{"compound": "trigonal As2 Mg2 Sr1", "space_group": "P-3m1, #164", "method": "HSE06", "computed least direct gap [eV]": 2.39}
{"compound": "tetragonal Ag1 B1 S4 Zn2", "space_group": "I-42m, #121", "method": "r²SCANh", "computed least direct gap [eV]": 3.44, "density [g/cm³]": 4.39}
{"compound": "Li3Nd2LuSe2S4", "space_group": "P-3m1", "method": "HSE06", "remark": "4f levels left out", "computed least direct gap [eV]": 3.23, "computed band gap with spin-orbit coupling [eV]": 2.06}
{"compound": "LiAgFeF6", "space_group": "C2", "method": "r²SCAN+U", "computed least direct gap [eV]": 1.35}
{"compound": "K2SO3", "space_group": "P-3m1", "method": "HSE06", "computed least direct gap [eV]": 6.56}
{"compound": "orthorhombic Ag2 Ba1 Pb1 Se4", "space_group": "I222, #23", "method": "HSE06", "computed least direct gap [eV]": 0.17}
{"compound": "monoclinic Bi2 Ga1 In1 O6", "space_group": "Pm, #6", "method": "HSE06", "computed least direct gap [eV]": 4.00}
{"compound": "orthorhombic I4 Ti1 Zr1", "space_group": "Pmn21, #31", "method": "r²SCAN+rVV10", "computed least direct gap [eV]": 0.56}
{"compound": "trigonal S4 Sn1 Sr2 Tl2", "space_group": "P-3m1, #164", "method": "HSE06", "computed least direct gap [eV]": 1.98}
{"compound": "TlIO3", "space_group": "Pnma", "method": "HSE06", "computed least direct gap [eV]": 3.66}
{"compound": "orthorhombic Cs2 F4 Sr1", "space_group": "Pbam, #55", "method": "HSE06", "computed least direct gap [eV]": 7.62}
{"compound": "trigonal Cr1 F2 O1", "space_group": "P3112, #151", "method": "PBE", "computed least direct gap [eV]": 0.65}
{"compound": "Li2MgCl4", "space_group": "I-42m", "method": "HSE06", "computed least direct gap [eV]": 7.01}
{"compound": "cubic Cd1 Cl6 Tl4", "space_group": "Im-3m, #229", "method": "HSEsol", "computed least direct gap [eV]": 3.75, "density [g/cm³]": 5.22, "energy above competing phases [meV/atom]": 43}
{"compound": "tetragonal Ba3 F4 Te1", "space_group": "P4/mmm, #123", "method": "r²SCANh", "computed least direct gap [eV]": 3.34, "density [g/cm³]": 5.29}
{"compound": "BaPdF4", "space_group": "I4/mcm", "method": "HSE06", "computed least direct gap [eV]": 3.82, "density [g/cm³]": 5.05, "energy above competing phases [meV/atom]": -25, "experimental value": "density = 5.17 g/cm³ (KBrF4 type, pycnometry)"}
{"compound": "tetragonal Lu1 O4 Ta1", "space_group": "P4/nbm, #125", "method": "r²SCANh", "computed least direct gap [eV]": 5.60, "density [g/cm³]": 10.02, "experimental value": "Lu1 O4 Ta1 (phase not stated): density = 9.75 g/cm³"}
{"compound": "scheelite HfGeO4", "method": "PBE", "computed least direct gap [eV]": 4.08}
{"compound": "cubic Ir1 Nb1 Si1", "space_group": "F-43m, #216", "method": "PBE", "computed least direct gap [eV]": 0.97}
{"compound": "orthorhombic Co1 O6 Pa2", "space_group": "Immm, #71", "method": "r²SCAN+U", "computed least direct gap [eV]": 3.07}
{"compound": "B4 MgS", "method": "r2SCAN", "computed least direct gap [eV]": 4.15}
{"compound": "Cs4SnF6", "space_group": "Imm2", "method": "rVV10", "computed least direct gap [eV]": 3.83}
{"compound": "orthorhombic Al1 F4 Na1", "space_group": "Cmcm, #63", "method": "PBE0", "computed least direct gap [eV]": 9.89, "density [g/cm³]": 2.90, "energy above competing phases [meV/atom]": -4}
{"compound": "monoclinic Cl8 Hg2 K2 Pt1", "space_group": "C2/m, #12", "method": "HSE06", "computed least direct gap [eV]": 3.35}